First-principles data

r2SCAN+rVV10 on rev-vdW-DF2 geometries gives an ordered monolayer of the phosphonic acid C12H11O3P (R-PO(OH)2 → RPO3H* + ½ H2, R = biphenyl-4-yl) on clean Cu(111) (3.64 molecules per nm², 1 per cell) (remark: this kind of calculation missed its lab check; such changes were mostly too negative) an overlayer-induced change in work function ΔW of -1.05 eV. optB88-vdW on rev-vdW-DF2 geometries gives an ordered monolayer of the amine C12H27N (R-NH2 → RNH2*, R = dodecyl) on clean W(110) (4.04 molecules per nm², 2 per cell) (remark: this kind of calculation missed its lab check; such changes were mostly too negative; noisy by about 0.05 eV) an overlayer-induced change in work function ΔW of -2.72 eV. rev-vdW-DF2 predicts that an ordered monolayer of the phosphonic acid C4H11O3P (R-PO(OH)2 → RPO3* + H2, R = butyl) on bare Co(0001) (4.76 molecules per nm², 1 per cell) (remark: this kind of calculation missed its lab check; such changes were mostly too negative) has an overlayer-induced change in work function ΔW of -1.85 eV. r2SCAN+rVV10 on rev-vdW-DF2 geometries predicts that an ordered monolayer of the silanetriol C8H20O3Si (O-H* + R-Si(OH)3 → O-Si(OH)2R* + H2O, R = octyl) on α-cristobalite SiO2(101) slab with a single-silanol surface coverage of 4.9 per nm² (4.9 molecules per nm², 2 per cell) (remark: this kind of calculation missed its lab check; such changes were mostly too negative; the silanes aren't cross-linked) has a coating-induced work function change Δφ from the vacuum level shift under flat-band conditions of -0.17 eV.